Q: What does r2SCAN on HSE06 geometries give for Pd on Zn's site in wurtzite ZnO in P63mc (charge +1, spin 3/2, about C3v symmetry, nucleus: O with 4 Zn at 1.96 to 1.97 Å, 5.0 Å from the atom with the most spin, mean of 3 alike) (remark: in a test radical the isotropic part was over 25% off the all-electron value)?
A: The isotropic ¹⁷O hyperfine constant A_iso is -0.96 MHz and the uniaxial hyperfine constant b of the oxygen-17 nucleus (A∥ = a + 2b) is -0.57 MHz.

Task: estimate the HSE06 result for an Y-on-Ge substitution (Y_Ge) in hexagonal GeO2 (charge +2, spin 3/2, about C1 symmetry, nucleus: O with 1 Ge at 1.82 Å and 1 Y at 2.39 Å, 2.9 Å from the atom with the most spin) (remark: a lower, rearranged state exists; a state with opposed spins is lower; the ground state is unsure).
Answer: isotropic ¹⁷O hyperfine constant A_iso -17.7 MHz, uniaxial hyperfine constant b of the oxygen-17 nucleus (A∥ = a + 2b) -44.8 MHz, ¹⁷O quadrupole coupling constant -14.0 MHz, η_Q 0.75, net spin within the atom's Voronoi cell 0.925 electrons and PAW-sphere s spin population of the atom 0.013 electrons

Q: What does PBEsol on HSE06 geometries give for a Cu–N defect pair (Cu_i–N_O) in monoclinic HfO2 (charge -1, spin 1/2, on the O site with 4 Hf at a mean 2.20 Å, about C1 symmetry, nucleus: O with 1 Cu at 1.97 Å and 3 Hf at 2.10 to 2.20 Å, 1.97 Å from the atom with the most spin) (remark: this charge is never the stable one)?
A: The isotropic ¹⁷O hyperfine constant A_iso is -19.1 MHz, the uniaxial hyperfine constant b of the oxygen-17 nucleus (A∥ = a + 2b) is -10.1 MHz, the ¹⁷O quadrupole coupling constant is -2.19 MHz and the net spin within the atom's Voronoi cell is 0.065 electrons.

Q: What does PBEsol on HSE06 geometries give for a W–Ga defect pair (W_Hf–Ga_Hf) in ordered Hf0.5Zr0.5O2 in Pc, monoclinic (polar orthorhombic phase, Hf and Zr in alternate (001) planes, charge -2, spin 3/2, about C1 symmetry, nucleus: O with 1 Hf at 2.03 Å and 2 Zr at 2.03 to 2.15 Å, 2.86 Å from the atom with the most spin)?
A: The isotropic ¹⁷O hyperfine constant A_iso is -8.21 MHz, the uniaxial hyperfine constant b of the oxygen-17 nucleus (A∥ = a + 2b) is -0.86 MHz, the ¹⁷O quadrupole coupling constant is 0.86 MHz and the net spin within the atom's Voronoi cell is 0.036 electrons.

Task: estimate the HSE06 result for a Na–N defect pair (Na_Mg–N_O) in MgO (charge -1, spin 1/2, about C4v symmetry, nucleus: O with 6 Mg at 2.08 to 2.13 Å, 3.01 Å from the atom with the most spin, mean of 4 alike).
Answer: isotropic ¹⁷O hyperfine constant A_iso 1.74 MHz, uniaxial hyperfine constant b of the oxygen-17 nucleus (A∥ = a + 2b) -0.16 MHz, ¹⁷O quadrupole coupling constant 0.34 MHz, η_Q 0.12, net spin within the atom's Voronoi cell -0.001 electrons and atomic p spin population ρ_p (PAW sphere) -0.001 electrons

Q: What does DD-PBE0 on HSE06 geometries give for a N–Ca defect pair (N_O–Ca_Zr) in monoclinic ZrO2 (charge +2, spin 1/2, on the O site with 3 Zr at a mean 2.09 Å, about C1 symmetry, nucleus: O with 4 Zr at 2.11 to 2.29 Å, 2.56 Å from the atom with the most spin)?
A: The isotropic ¹⁷O hyperfine constant A_iso is -8.87 MHz, the uniaxial hyperfine constant b of the oxygen-17 nucleus (A∥ = a + 2b) is -2.88 MHz, the ¹⁷O quadrupole coupling constant is -0.91 MHz and the net spin within the atom's Voronoi cell is 0.016 electrons.

Task: estimate the PBEsol on HSE06 geometries result for a vacancy–Ca defect pair (V_O–Ca_Al) in alpha-Al2O3 in R-3c, rhombohedral (charge +2, spin 1/2, about C1 symmetry, nucleus: O with 3 Al at 1.84 to 1.91 Å and 1 Ca at 2.33 Å, 2.67 Å from the atom with the most spin).
Answer: isotropic ¹⁷O hyperfine constant A_iso -2.39 MHz, uniaxial hyperfine constant b of the oxygen-17 nucleus (A∥ = a + 2b) -6.54 MHz, ¹⁷O quadrupole coupling constant 2.76 MHz and net spin within the atom's Voronoi cell 0.039 electrons

Q: What does DD-PBE0 on HSE06 geometries give for a F–Al defect pair (F_O–Al_Si) in HfSiO4 in I41/amd, tetragonal (charge +1, spin 1/2, about C1 symmetry, nucleus: O with 1 Si at 1.63 Å and 2 Hf at 2.13 to 2.27 Å, 2.77 Å from the atom with the most spin)?
A: The isotropic ¹⁷O hyperfine constant A_iso is -3.83 MHz, the uniaxial hyperfine constant b of the oxygen-17 nucleus (A∥ = a + 2b) is -4.37 MHz, the ¹⁷O quadrupole coupling constant is -2.62 MHz and the net spin within the atom's Voronoi cell is 0.022 electrons.

Q: What does DD-PBE0 on HSE06 geometries give for a Fe-on-La substitution (Fe_La) in A-La2O3 (charge +3, spin 2, about C1 symmetry, nucleus: O with 1 Fe at 1.71 Å and 3 La at 2.63 to 2.87 Å, 1.71 Å from the atom with the most spin) (remark: this charge is never the stable one; a lower, rearranged state exists)?
A: The isotropic ¹⁷O hyperfine constant A_iso is -9.10 MHz, the uniaxial hyperfine constant b of the oxygen-17 nucleus (A∥ = a + 2b) is 8.56 MHz, the ¹⁷O quadrupole coupling constant is -6.02 MHz and the net spin within the atom's Voronoi cell is 0.149 electrons.

Q: What does r2SCAN on HSE06 geometries give for a K-on-Ga substitution (K_Ga) in beta-Ga2O3 in C2/m, monoclinic (charge +1, spin 3/2, on the Ga site with 4 O at a mean 1.84 Å, about C1 symmetry, nucleus: O with 2 Ga at 1.87 to 1.94 Å and 1 K at 2.35 Å, 3.84 Å from the atom with the most spin) (remark: a lower, rearranged state exists; in a test radical the isotropic part was over 25% off the all-electron value)?
A: The isotropic ¹⁷O hyperfine constant A_iso is -36.3 MHz and the uniaxial hyperfine constant b of the oxygen-17 nucleus (A∥ = a + 2b) is -35.1 MHz.

Q: What does DD-PBE0 on HSE06 geometries give for a K–Al defect pair (K_i–Al_Si) in α-quartz SiO2 (charge +1, spin 1/2, about C1 symmetry, nucleus: O with 1 Si at 1.67 Å and 1 Al at 1.79 Å, with the most spin) (remark: HSE06, which gave the structure, may spread the hole too far)?
A: The isotropic ¹⁷O hyperfine constant A_iso is -62.8 MHz, the uniaxial hyperfine constant b of the oxygen-17 nucleus (A∥ = a + 2b) is -107 MHz, the ¹⁷O quadrupole coupling constant is -10.7 MHz and the net spin within the atom's Voronoi cell is 0.670 electrons.

Task: estimate the HSE06 result for an Y-on-Zr substitution (Y_Zr) in zircon (ZrSiO4) (charge +1, spin 1, about C1 symmetry, nucleus: O with 1 Si at 1.66 Å and 2 Zr at 2.22 to 2.28 Å, 2.45 Å from the atom with the most spin).
Answer: isotropic ¹⁷O hyperfine constant A_iso -19.6 MHz, uniaxial hyperfine constant b of the oxygen-17 nucleus (A∥ = a + 2b) -24.0 MHz, ¹⁷O quadrupole coupling constant 3.83 MHz, η_Q 0.82, net spin within the atom's Voronoi cell 0.290 electrons and PAW-sphere s spin population of the atom 0.007 electrons

Task: estimate the r2SCAN on HSE06 geometries result for a Cr-on-Sn substitution (Cr_Sn) in tetragonal rutile SnO2 (charge +1, spin 1/2, about D2h symmetry, nucleus: O with 3 Sn at 2.04 to 2.09 Å, 3.79 Å from the atom with the most spin, mean of 4 alike) (remark: the ground state is unsure; in a test radical the isotropic part was over 25% off the all-electron value).
Answer: isotropic ¹⁷O hyperfine constant A_iso -4.21 MHz and uniaxial hyperfine constant b of the oxygen-17 nucleus (A∥ = a + 2b) -0.96 MHz

Task: estimate the r2SCAN on HSE06 geometries result for a Ni-on-Ti substitution (Ni_Ti) in rutile (TiO2) (charge +1, spin 1/2, about C1 symmetry, nucleus: O with 1 Ni at 1.88 Å and 2 Ti at 1.90 to 2.10 Å, 2.6 Å from the atom with the most spin) (remark: this charge is never the stable one; the ground state is unsure; in a test radical the isotropic part was over 25% off the all-electron value).
Answer: isotropic ¹⁷O hyperfine constant A_iso -4.85 MHz and uniaxial hyperfine constant b of the oxygen-17 nucleus (A∥ = a + 2b) -5.41 MHz

Q: What does DD-PBE0 on HSE06 geometries give for Pd on In's site in bixbyite In2O3 in Ia-3 (charge 0, spin 1/2, on the In site with 6 O at a mean 2.18 Å, about Ci symmetry, nucleus: O with 3 In at 2.11 to 2.18 Å and 1 Pd at 2.27 Å, 2.27 Å from the atom with the most spin, mean of 2 alike)?
A: The isotropic ¹⁷O hyperfine constant A_iso is -75.9 MHz, the uniaxial hyperfine constant b of the oxygen-17 nucleus (A∥ = a + 2b) is -21.7 MHz, the ¹⁷O quadrupole coupling constant is 1.51 MHz and the net spin within the atom's Voronoi cell is 0.136 electrons.

Task: estimate the HSE06 result for Ca on Y's site next to N on O's site in cubic Y2O3 in Ia-3 (charge +1, spin 1/2, on the Y site with 6 O at a mean 2.28 Å, about C1 symmetry, nucleus: O with 1 N at 1.39 Å, 1 Ca at 2.32 Å and 2 Y at 2.44 to 2.52 Å, 1.39 Å from the atom with the most spin).
Answer: isotropic ¹⁷O hyperfine constant A_iso -21.3 MHz, uniaxial hyperfine constant b of the oxygen-17 nucleus (A∥ = a + 2b) -36.9 MHz, ¹⁷O quadrupole coupling constant -11.4 MHz, η_Q 0.63, net spin within the atom's Voronoi cell 0.206 electrons and PAW-sphere s spin population of the atom 0.004 electrons